{"compound": "yttrium copper phosphide YCu₄P₂", "space_group": "P4₂/mnm", "system": "(001) facet, t_film = 9.4 Å", "method": "DFT (r2SCAN)", "vacuum work function [eV]": 3.95}
{"compound": "Hf3C2", "space_group": "R-3m", "system": "(11-20) surface, 4.9 Å film", "method": "HISS", "vacuum work function [eV]": 3.30}
{"compound": "GeO", "system": "point defect As_{O} in a sheet, dopant: As, 12.5%", "method": "hybrid DFT (HSE06)", "remark": "doubtful", "vacuum work function [eV]": 4.80}
{"compound": "lithium cadmium germanide Li₂CdGe", "space_group": "Fm-3m", "system": "(110) facet, t_film = 6.7 Å", "method": "DFT (PBEsol)", "vacuum work function [eV]": 3.97}